Calculated properties

r²SCAN predicts that orthorhombic Sn2AuMg4 (space group Cmmm) has a field gradient Vzz (Au) of -17.4 ×10²¹ V/m², a field gradient's asymmetry (Au) of 0.58, a quadrupole coupling size (Au) of 231 MHz and a highest NQR line (Au) of 122 MHz. r²SCAN gives monoclinic La6Ge2C (space group P21/c) a field gradient Vzz (Ge) of -4.34 ×10²¹ V/m², a field gradient's asymmetry (Ge) of 0.61, a quadrupole coupling size (Ge) of 20.6 MHz, a highest NQR line (Ge) of 3.32 MHz, a field gradient Vzz (C) of -0.42 ×10²¹ V/m² and a field gradient's asymmetry (C) of 0.70. r2SCAN+rVV10 predicts that monoclinic IrBi3S6 (space group P21/m) has a field gradient Vzz (Ir) of -12.2 ×10²¹ V/m², a field gradient's asymmetry (Ir) of 0.59, a quadrupole coupling size (Ir) of 240 MHz and a highest NQR line (Ir) of 127 MHz. r²SCAN gives orthorhombic InAu2Ca2 (space group Immm) a field gradient Vzz (Au) of 25.0 ×10²¹ V/m² and a field gradient's asymmetry (Au) of 0.38. r2SCAN+rVV10 predicts that Rb2K2HgBi2 (space group R-3m) has a field gradient Vzz (Hg) of -59.6 ×10²¹ V/m², a field gradient's asymmetry (Hg) of 0.00, a quadrupole coupling size (Hg) of 557 MHz and a highest NQR line (Hg) of 279 MHz. r2SCAN+rVV10 predicts that trigonal Tc2HgYO8 (space group P-3m1) has a field gradient Vzz (Tc) of 0.09 ×10²¹ V/m², a quadrupole coupling size (Tc) of 0.267 MHz and a highest NQR line (Tc) of 0.045 MHz. r2SCAN+U predicts that monoclinic RuPuHgO6 (space group C2/c) has a field gradient Vzz (Hg) of -37.9 ×10²¹ V/m², a field gradient's asymmetry (Hg) of 0.27, a quadrupole coupling size (Hg) of 355 MHz and a highest NQR line (Hg) of 179 MHz. r²SCAN gives BaPtSn2 (space group Cmcm) a field gradient Vzz (Pt) of 8.87 ×10²¹ V/m² and a field gradient's asymmetry (Pt) of 0.97. r²SCAN predicts that orthorhombic Ga4IrSc (space group Cmcm) has a field gradient Vzz (Ir) of 14.1 ×10²¹ V/m² and a field gradient's asymmetry (Ir) of 0.38. r²SCAN gives tetragonal Ga2La5Sb (space group I4/mcm) a field gradient Vzz (Ga) of 5.44 ×10²¹ V/m², a field gradient's asymmetry (Ga) of 0.90, a quadrupole coupling size (Ga) of 22.5 MHz and a highest NQR line (Ga) of 12.7 MHz. r2SCAN+rVV10 gives RbBiHg2Br8 (space group P-1) a field gradient Vzz (Hg) of -33.8 ×10²¹ V/m², a field gradient's asymmetry (Hg) of 0.37, a quadrupole coupling size (Hg) of 316 MHz and a highest NQR line (Hg) of 162 MHz. r²SCAN predicts that tetragonal IrBa2O4 (space group I4/mmm) has a field gradient Vzz (Ir) of -16.6 ×10²¹ V/m² and a field gradient's asymmetry (Ir) of 0.00. r²SCAN predicts that monoclinic Al11AuMg17 (space group Cm) has a field gradient Vzz (Au) of 3.94 ×10²¹ V/m², a field gradient's asymmetry (Au) of 0.46, a quadrupole coupling size (Au) of 52.1 MHz and a highest NQR line (Au) of 26.9 MHz. r²SCAN gives orthorhombic AlIrCa (space group Pbcm) a field gradient Vzz (Ir) of 16.6 ×10²¹ V/m² and a field gradient's asymmetry (Ir) of 0.40. r²SCAN predicts that monoclinic NiLa4Sb (space group P21/m) has a field gradient Vzz (Ni) of 5.78 ×10²¹ V/m², a field gradient's asymmetry (Ni) of 0.70, a quadrupole coupling size (Ni) of 22.7 MHz, a highest NQR line (Ni) of 12.2 MHz, a field gradient Vzz (Sb) of -8.37 ×10²¹ V/m² and a field gradient's asymmetry (Sb) of 0.22. r²SCAN predicts that orthorhombic In3PtSr (space group Pnma) has a field gradient Vzz (Pt) of 2.75 ×10²¹ V/m² and a field gradient's asymmetry (Pt) of 0.36. r2SCAN+rVV10 predicts that tetragonal BiAu2Ca2 (space group P4/mbm) has a field gradient Vzz (Au) of 19.2 ×10²¹ V/m² and a field gradient's asymmetry (Au) of 0.78. r²SCAN gives tetragonal Ga2AuHf2 (space group P4/mbm) a field gradient Vzz (Au) of -6.42 ×10²¹ V/m² and a field gradient's asymmetry (Au) of 0.00. r²SCAN gives YPtSi3 (space group I4mm) a field gradient Vzz (Pt) of -4.76 ×10²¹ V/m² and a field gradient's asymmetry (Pt) of 0.00. r²SCAN predicts that orthorhombic PtCaSr (space group Pnma) has a field gradient Vzz (Pt) of -4.30 ×10²¹ V/m² and a field gradient's asymmetry (Pt) of 0.99. r²SCAN predicts that monoclinic HgLi2P4O12 (space group P21/c) has a field gradient Vzz (Hg) of -35.3 ×10²¹ V/m², a field gradient's asymmetry (Hg) of 0.64, a quadrupole coupling size (Hg) of 330 MHz and a highest NQR line (Hg) of 176 MHz. r²SCAN predicts that hexagonal Pt3Ni3Mo (space group P63/m) has a field gradient Vzz (Pt) of 11.8 ×10²¹ V/m² and a field gradient's asymmetry (Pt) of 0.07. r²SCAN predicts that Sc5Ru4Au (space group P4/mmm) has a field gradient Vzz (Au) of -21.0 ×10²¹ V/m², a field gradient's asymmetry (Au) of 0.00, a quadrupole coupling size (Au) of 278 MHz and a highest NQR line (Au) of 139 MHz. r²SCAN predicts that tetragonal Os2SrLi2O7 (space group I4/mmm) has a field gradient Vzz (Os) of -7.03 ×10²¹ V/m², a field gradient's asymmetry (Os) of 0.00, a quadrupole coupling size (Os) of 146 MHz and a highest NQR line (Os) of 73.1 MHz.